Relaxed structures from a DFT study of CH3CH(CH3)NCHCHNC(CH3)CH3 adsorbed on Ni/Si-terminated NiSi(010) (axes b < a < c)

They can include metastable forms and reference structures, such as a clean host or a free molecule. Learned potentials proposed many of the starting structures, and made any amorphous part.

A slab (C8H15N2Ni60Si60), relaxed in rev-vdW-DF2 with the first 48 atoms held:
145
Lattice="15.2252 0 0 -4.7476 11.3801 0 0 0 25" pbc="T T F"
Ni 6.304 1.151 6
Ni 13.917 1.151 6
Ni 0.941 2.584 6
Ni 8.554 2.584 6
Si 3.21 2.788 6
Si 10.822 2.788 6
Si -1.292 3.429 6
Si 6.32 3.429 6
Ni 2.184 4.944 6
Ni 9.797 4.944 6
Ni 4.434 6.378 6
Ni 12.046 6.378 6
Si -0.91 6.582 6
Si 6.702 6.582 6
Si 2.2 7.222 6
Si 9.813 7.222 6
Ni -1.936 8.738 6
Ni 5.677 8.738 6
Ni 0.314 10.171 6
Ni 7.926 10.171 6
Si 2.582 10.375 6
Si 10.195 10.375 6
Si -1.92 11.015 6
Si 5.693 11.015 6
Si 4.785 0.365 7.682
Si 12.397 0.365 7.682
Si 0.283 1.005 7.682
Si 7.895 1.005 7.682
Ni 2.552 1.209 7.682
Ni 10.164 1.209 7.682
Ni 4.801 2.643 7.682
Ni 12.414 2.643 7.682
Si 0.665 4.158 7.682
Si 8.277 4.158 7.682
Si 3.775 4.798 7.682
Si 11.388 4.798 7.682
Ni -1.569 5.003 7.682
Ni 6.044 5.003 7.682
Ni 0.681 6.436 7.682
Ni 8.294 6.436 7.682
Si 4.157 7.952 7.682
Si 11.77 7.952 7.682
Si -0.345 8.592 7.682
Si 7.268 8.592 7.682
Ni 1.924 8.796 7.682
Ni 9.537 8.796 7.682
Ni -3.439 10.229 7.682
Ni 4.174 10.229 7.682
Si 10.764 2.827 9.287
Si -1.236 3.356 9.281
Si -0.978 6.629 9.281
Si 2.274 7.163 9.271
Si 2.522 10.436 9.288
Si 5.744 10.972 9.295
Ni 13.949 1.095 9.4
Ni 6.261 1.175 9.375
Ni 0.971 2.538 9.362
Ni 8.507 2.61 9.36
Si 3.236 2.742 9.396
Si 6.277 3.452 9.398
Ni 2.21 4.895 9.352
Ni 9.749 4.964 9.373
Ni 4.473 6.338 9.357
Ni 11.99 6.395 9.377
Si 6.753 6.547 9.423
Si 9.758 7.237 9.393
Ni 5.697 8.698 9.354
Ni -1.977 8.759 9.373
Ni 7.949 10.14 9.366
Ni 0.264 10.2 9.395
Si 10.227 10.342 9.39
Si -1.951 11.045 9.388
Ni -1.555 4.967 10.837
Ni 0.688 6.432 10.821
Ni 1.954 8.781 10.843
Ni 10.174 1.214 10.887
Ni 12.4 2.642 10.88
Ni 4.161 10.243 10.858
Si 12.336 0.385 10.983
Si 7.926 0.988 10.99
Si 0.62 4.17 10.973
Si 11.406 4.742 10.965
Si 4.121 7.968 10.976
Si -0.298 8.519 10.954
Si 4.774 0.367 11.145
Si 0.313 0.997 11.124
Si 8.305 4.185 11.114
Si 3.766 4.859 11.102
Ni 6.053 4.974 11.144
Si 11.732 7.97 11.093
Si 7.256 8.617 11.095
Ni 9.538 8.791 11.104
Ni -3.442 10.255 11.142
Ni 2.574 1.172 11.164
Ni 4.756 2.658 11.159
Ni 8.268 6.488 11.235
Ni 13.809 1.166 12.515
Ni 12.163 6.241 12.454
Ni -1.843 8.54 12.529
Ni 5.517 8.834 12.548
Ni 0.414 9.997 12.495
Ni 6.389 1.02 12.583
Ni 8.667 2.481 12.562
Ni 0.768 2.66 12.591
Si 2.975 3.004 12.603
Si -1.378 3.497 12.637
Ni 9.888 4.897 12.578
Ni 2.001 5.078 12.552
Si -0.773 6.474 12.618
Ni 4.269 6.466 12.61
Ni 7.743 10.249 12.574
Si 2.694 10.336 12.635
Si 10.933 2.843 12.674
Si 6.5 3.266 12.672
Si 6.492 6.738 12.679
Si 2.139 7.375 12.665
Si 10.023 10.406 12.711
Si 5.605 11.135 12.668
Si 10.021 7.193 12.804
Si -1.798 10.786 12.788
N 10.598 9.608 14.196
H 4.628 0.789 14.296
C 10.065 8.242 14.501
H 7.954 8.842 14.457
N -2.028 11.346 14.474
C 3.957 0.507 15.133
H 12.045 7.493 15.052
C 8.669 8.328 15.129
H 8.267 7.326 15.343
H 0.14 9.929 15.309
C -4.205 10.387 15.269
C -3.087 11.168 15.337
H 3.068 2.486 15.422
C 11.021 7.514 15.457
H 10.691 6.474 15.606
C -0.093 10.798 15.945
C 3.713 1.772 15.956
H 4.681 2.262 16.141
H 8.698 8.89 16.078
H 10.41 10.363 16.179
H 1.763 0.327 16.281
H 11.046 8.008 16.442
H 0.85 11.179 16.364
H -0.734 10.46 16.774
H 3.263 1.56 16.937

A slab (C8H15N2Ni60Si60), relaxed in rev-vdW-DF2 with the first 48 atoms held:
145
Lattice="15.2252 0 0 -4.7476 11.3801 0 0 0 25" pbc="T T F"
Ni 6.304 1.151 6
Ni 13.917 1.151 6
Ni 0.941 2.584 6
Ni 8.554 2.584 6
Si 3.21 2.788 6
Si 10.822 2.788 6
Si -1.292 3.429 6
Si 6.32 3.429 6
Ni 2.184 4.944 6
Ni 9.797 4.944 6
Ni 4.434 6.378 6
Ni 12.046 6.378 6
Si -0.91 6.582 6
Si 6.702 6.582 6
Si 2.2 7.222 6
Si 9.813 7.222 6
Ni -1.936 8.738 6
Ni 5.677 8.738 6
Ni 0.314 10.171 6
Ni 7.926 10.171 6
Si 2.582 10.375 6
Si 10.195 10.375 6
Si -1.92 11.015 6
Si 5.693 11.015 6
Si 4.785 0.365 7.682
Si 12.397 0.365 7.682
Si 0.283 1.005 7.682
Si 7.895 1.005 7.682
Ni 2.552 1.209 7.682
Ni 10.164 1.209 7.682
Ni 4.801 2.643 7.682
Ni 12.414 2.643 7.682
Si 0.665 4.158 7.682
Si 8.277 4.158 7.682
Si 3.775 4.798 7.682
Si 11.388 4.798 7.682
Ni -1.569 5.003 7.682
Ni 6.044 5.003 7.682
Ni 0.681 6.436 7.682
Ni 8.294 6.436 7.682
Si 4.157 7.952 7.682
Si 11.77 7.952 7.682
Si -0.345 8.592 7.682
Si 7.268 8.592 7.682
Ni 1.924 8.796 7.682
Ni 9.537 8.796 7.682
Ni -3.439 10.229 7.682
Ni 4.174 10.229 7.682
Ni 13.9 1.157 9.341
Ni 0.932 2.584 9.339
Si 3.197 2.798 9.333
Si 10.81 2.798 9.336
Si -1.286 3.426 9.336
Si 6.333 3.397 9.336
Ni 9.789 4.933 9.342
Ni 12.054 6.367 9.34
Si 6.664 6.59 9.338
Si 9.824 7.202 9.329
Ni 5.651 8.735 9.349
Si 10.154 10.389 9.327
Si -1.894 10.986 9.327
Ni 6.318 1.118 9.395
Ni 8.552 2.565 9.358
Ni 2.173 4.95 9.371
Ni 4.405 6.39 9.414
Si -0.897 6.58 9.369
Si 2.192 7.234 9.385
Ni -1.931 8.717 9.366
Ni 0.33 10.155 9.359
Ni 7.889 10.169 9.402
Si 2.6 10.353 9.381
Si 5.676 11.008 9.357
Si 4.763 0.363 11.034
Si 12.405 0.43 11.039
Si 0.298 1.006 11.008
Ni 2.56 1.199 10.957
Ni 10.183 1.218 11.031
Ni 4.804 2.621 11.006
Ni 12.404 2.685 11.006
Si 0.645 4.161 11.037
Si 8.262 4.167 11.021
Si 3.795 4.738 11.017
Si 11.39 4.838 11.032
Ni -1.566 4.982 11.019
Ni 6.058 4.956 11.011
Ni 8.271 6.435 10.967
Si 11.727 7.959 11.004
Ni 9.533 8.771 10.979
Ni -3.468 10.242 10.956
Si 7.933 0.983 11.074
Ni 0.658 6.448 11.1
Si 4.19 8.004 11.142
Si 7.23 8.548 11.055
Si -0.31 8.601 11.056
Ni 1.952 8.792 11.092
Ni 4.178 10.249 11.103
Ni 2.184 4.854 12.54
Ni 4.408 6.295 12.51
Ni -2.005 8.743 12.506
Ni 7.942 10.149 12.459
Ni 6.315 1.037 12.584
Ni 13.931 1.125 12.571
Ni 0.941 2.545 12.558
Ni 8.524 2.587 12.566
Si 10.76 2.937 12.594
Ni 9.741 4.971 12.557
Ni 11.968 6.389 12.583
Si -1.031 6.645 12.631
Si 6.664 6.597 12.627
Ni 0.254 10.189 12.583
Si 10.18 10.434 12.632
Si -1.914 11.02 12.642
Si 3.201 2.8 12.687
Si 6.371 3.333 12.669
Si -1.207 3.389 12.681
Si 2.204 7.134 12.738
Si 9.834 7.234 12.669
Si 5.78 11.014 12.651
Ni 5.745 8.695 12.794
Si 2.569 10.286 12.849
N 3.019 9.173 14.314
H 0.347 9.441 14.329
N 5.14 11.172 14.253
C 2.066 8.031 14.492
C 5.373 9.805 14.622
H 9.413 1.733 14.724
C 4.295 8.919 14.691
H -0.053 7.848 15.011
C 0.738 8.609 14.965
H 11.846 1.445 15.18
H 4.485 7.982 15.212
H 6.256 9.559 15.227
C 9.757 0.833 15.278
H 3.36 6.403 15.285
C 2.483 7.007 15.56
H 1.649 6.3 15.686
H 7.709 0.319 15.801
C 11.098 1.159 15.937
H 0.872 9.058 15.965
C 8.678 0.474 16.297
H 11.488 0.29 16.491
H 2.666 7.496 16.533
H 10.989 1.993 16.646
H 4.192 10.937 16.847
H 8.571 1.288 17.028

A slab (C8H15N2Ni60Si60), relaxed in rev-vdW-DF2 with the first 48 atoms held:
145
Lattice="15.2252 0 0 -4.7476 11.3801 0 0 0 25" pbc="T T F"
Ni 6.304 1.151 6
Ni 13.917 1.151 6
Ni 0.941 2.584 6
Ni 8.554 2.584 6
Si 3.21 2.788 6
Si 10.822 2.788 6
Si -1.292 3.429 6
Si 6.32 3.429 6
Ni 2.184 4.944 6
Ni 9.797 4.944 6
Ni 4.434 6.378 6
Ni 12.046 6.378 6
Si -0.91 6.582 6
Si 6.702 6.582 6
Si 2.2 7.222 6
Si 9.813 7.222 6
Ni -1.936 8.738 6
Ni 5.677 8.738 6
Ni 0.314 10.171 6
Ni 7.926 10.171 6
Si 2.582 10.375 6
Si 10.195 10.375 6
Si -1.92 11.015 6
Si 5.693 11.015 6
Si 4.785 0.365 7.682
Si 12.397 0.365 7.682
Si 0.283 1.005 7.682
Si 7.895 1.005 7.682
Ni 2.552 1.209 7.682
Ni 10.164 1.209 7.682
Ni 4.801 2.643 7.682
Ni 12.414 2.643 7.682
Si 0.665 4.158 7.682
Si 8.277 4.158 7.682
Si 3.775 4.798 7.682
Si 11.388 4.798 7.682
Ni -1.569 5.003 7.682
Ni 6.044 5.003 7.682
Ni 0.681 6.436 7.682
Ni 8.294 6.436 7.682
Si 4.157 7.952 7.682
Si 11.77 7.952 7.682
Si -0.345 8.592 7.682
Si 7.268 8.592 7.682
Ni 1.924 8.796 7.682
Ni 9.537 8.796 7.682
Ni -3.439 10.229 7.682
Ni 4.174 10.229 7.682
Ni 6.284 1.167 9.347
Si 10.793 2.82 9.33
Si -1.285 3.386 9.32
Si -0.969 6.61 9.297
Si 2.255 7.154 9.284
Ni 5.693 8.714 9.344
Si 2.539 10.42 9.299
Si 5.742 10.988 9.311
Ni 13.928 1.121 9.367
Ni 0.947 2.551 9.371
Ni 8.527 2.606 9.397
Si 3.207 2.753 9.367
Si 6.317 3.456 9.373
Ni 2.198 4.892 9.387
Ni 9.768 4.955 9.361
Ni 4.457 6.338 9.359
Ni 12.004 6.387 9.358
Si 6.713 6.554 9.378
Si 9.786 7.234 9.375
Ni -1.974 8.759 9.363
Ni 0.27 10.187 9.377
Ni 7.951 10.155 9.363
Si 10.23 10.354 9.402
Si -1.963 11.043 9.403
Ni 1.942 8.765 10.85
Ni -1.579 4.994 10.925
Ni 0.665 6.437 10.878
Ni 4.18 10.229 10.897
Si 12.379 0.387 11.022
Si 7.931 0.948 10.983
Ni 10.181 1.201 10.953
Ni 4.808 2.657 11.025
Ni 12.386 2.664 10.982
Si 0.601 4.169 10.991
Si 11.385 4.793 11.026
Si 4.136 7.966 10.982
Si -0.318 8.529 10.962
Si 4.77 0.393 11.067
Si 0.3 1.032 11.091
Si 8.256 4.184 11.107
Si 3.807 4.785 11.09
Ni 6.061 4.974 11.143
Ni 8.267 6.46 11.088
Si 11.773 7.978 11.077
Si 7.261 8.627 11.072
Ni 9.541 8.776 11.096
Ni 2.578 1.191 11.181
Ni -3.446 10.265 11.172
Ni 6.379 0.95 12.534
Ni 8.525 2.494 12.525
Ni 2.078 4.992 12.48
Ni -1.858 8.651 12.542
Ni 0.376 10.058 12.456
Ni 13.842 1.208 12.568
Ni 0.866 2.645 12.582
Ni 9.809 4.873 12.604
Ni 12.107 6.323 12.552
Ni 4.328 6.427 12.569
Si 6.567 6.737 12.63
Si 2.186 7.287 12.618
Ni 5.558 8.796 12.567
Si 2.66 10.249 12.646
Ni 7.822 10.204 12.599
Si 10.793 2.803 12.656
Si 3.145 2.885 12.686
Si -1.268 3.497 12.674
Si -0.834 6.574 12.653
Si 9.946 7.123 12.682
Si 10.043 10.505 12.659
Si 5.693 11.07 12.677
Si 6.315 3.242 12.767
Si -1.772 10.956 12.813
N 4.03 2.597 14.172
C 5.336 3.241 14.507
H 4.515 5.27 14.541
H -2.27 9.156 14.498
N -2.12 11.241 14.534
H 6.251 1.308 15.005
C 3.183 2.198 15.223
C 5.143 4.604 15.166
C 2.56 0.992 15.327
H 6.108 5.107 15.333
C -2.26 9.955 15.287
C 6.127 2.315 15.444
H 10.792 10.079 15.378
H 7.129 2.722 15.642
H -0.12 9.733 15.566
H 2.991 2.916 16.031
C -3.584 9.826 16.033
H 4.642 4.504 16.146
H 1.934 0.879 16.219
C -1.041 9.7 16.168
H 5.598 2.198 16.406
H 11.516 8.787 16.371
H -1.111 8.711 16.644
H -3.628 10.471 16.923
H -0.967 10.462 16.959
